Within optB86b-vdW, a bilayer of MoSiGeN4 (N-Si-N-Mo-N-Ge-N from the bottom) on MoSiGeN4 (N-Ge-N-Mo-N-Si-N from the bottom) in AbBcBbA BcCaCcB stacking (sites lettered from the bottom, anions in capitals) (remark: not checked against measurements) is found to have a calculated band gap E_g of 1.19 eV.
Within HSE06 on r²SCAN+rVV10 geometries, tetragonal (P42/nmc) ZrO2 with La on 6.25% of the cation sites and Ta on 6.25% of the cation sites (clamped to the polar phase's (001) plane at +2% biaxial strain, in its own lowest orientation, one quasi-random Zr28La2Ta2O64 cell) (remark: not checked against measurements; the tetragonal cell is distorted, and is tetragonal only on average) is found to have a calculated band gap E_g (counting any defect levels) of 5.54 eV.
polar orthorhombic (Pca21) Hf0.5Zr0.5O2 with Ca on 3.12% of the cation sites and Ta on 6.25% of the cation sites (stress-free, one quasi-random Zr15Hf14Ta2CaO64 cell) was studied in HSE06 (remark: not checked against measurements), where its calculated band gap E_g (counting any defect levels) equals 5.34 eV.
antipolar orthorhombic (Pbca) Hf0.5Zr0.5O2 with Ge on 6.25% of the cation sites and Ce on 6.25% of the cation sites (stress-free, one quasi-random Hf14Zr14Ge2Ce2O64 cell) was studied in HSE06 on r²SCAN+rVV10 geometries (remark: not checked against measurements), where its calculated band gap E_g (counting any defect levels) equals 3.83 eV.
(Si, Ce) co-doped monoclinic HfO2 (P21/c) with 3.12% Si and 3.12% Ce on the cation sites (stress-free, one quasi-random Hf30SiCeO64 cell) was studied in HSE06 on r²SCAN+rVV10 geometries (remark: not checked against measurements), where its calculated band gap E_g (counting any defect levels) equals 4.10 eV.
Within LDA, cubic (zinc blende) Al0.75Sc0.25N with 2.08% cation substitution by Ca and 2.08% anion substitution by O (stress-free, one quasi-random Al35Sc12CaN47O cell) (remark: the same calculation in HSE06 missed its lab check) is found to have a calculated band gap E_g (counting any defect levels) of 2.48 eV.
Within LDA, vacancy-compensated Sr-doped Pca2₁ Hf0.5Zr0.5O2, Sr on 3.12% of cation sites and vacancies on 1.56% of O sites ((111) film at -1% biaxial strain, one quasi-random Zr16Hf15SrO63 cell) (remark: not checked against measurements) is found to have a calculated band gap E_g (counting any defect levels) of 3.58 eV.
Within HSE06 on r²SCAN+rVV10 geometries, polar orthorhombic (Pca21) ZrO2 with La on 6.25% of the cation sites and compensating vacancies on 1.56% of the O sites (clamped to the polar phase's (111) plane at +2% biaxial strain, in its own lowest orientation, one quasi-random Zr30La2O63 cell) (remark: not checked against measurements) is found to have a calculated band gap E_g (counting any defect levels) of 4.94 eV.
a periodic anatase TiO2/SnO2 (001) heterostructure (2 and 1 cation planes in turn, stress-free, space group I41/amd) was studied in r²SCAN+rVV10 (remark: not checked against measurements), where its calculated band gap E_g equals 2.60 eV.
Within HSE06 on r²SCAN+rVV10 geometries, magnesium- and tin-codoped wurtzite GaN, with 16.7% and 16.7% of cation sites occupied, respectively (stress-free, one quasi-random Ga32Mg8Sn8N48 cell) (remark: this method missed its lab check) is found to have a calculated band gap E_g (counting any defect levels) of 1.95 eV.
SrHfO3 perovskite with combined Bi_Sr and K_Sr substitution (1 and 1 per 8 f.u.) (lowest arrangement found, stress-free, space group Pm) was studied in HSE06 on r²SCAN+rVV10 geometries (remark: not checked against measurements), where its calculated band gap E_g equals 5.64 eV.
polar orthorhombic (Pca21) HfO2 with Ca on 6.25% of the cation sites and Ta on 12.5% of the cation sites (stress-free, one quasi-random Hf26Ta4Ca2O64 cell) was studied in r²SCAN+rVV10 (remark: not checked against measurements), where its calculated band gap E_g (counting any defect levels) equals 3.92 eV.
Within LDA, polar orthorhombic (Pca21) Hf0.5Zr0.5O2 with Mg on 6.25% of the cation sites and compensating vacancies on 3.12% of the O sites (clamped to the polar phase's (001) plane at 0% biaxial strain, in its own lowest orientation, one quasi-random Hf15Zr15Mg2O62 cell) (remark: not checked against measurements) is found to have a calculated band gap E_g (counting any defect levels) of 3.80 eV.
Within HSE06, polar o-Hf0.75Zr0.25O2 with 6.25% of the cations replaced by Ge (stress-free, one quasi-random Hf23Zr7Ge2O64 cell) (remark: not checked against measurements) is found to have a calculated band gap E_g (counting any defect levels) of 5.71 eV.
Within LDA, wz-Zn0.67Mg0.33O with Si and compensating vacancies on 4.17% and 4.17% of the cation lattice sites, respectively (stress-free, one quasi-random Zn28Mg16Si2O48 cell) (remark: the same calculation in HSE06 missed its lab check) is found to have a calculated band gap E_g (counting any defect levels) of 1.30 eV.
Cd-substituted wurtzite ZnO (25% cation-site substitution) ((0001) film at 0% biaxial strain, one quasi-random Zn36Cd12O48 cell) was studied in HSE06 on r²SCAN+rVV10 geometries (remark: this method missed its lab check), where its calculated band gap E_g (counting any defect levels) equals 2.00 eV.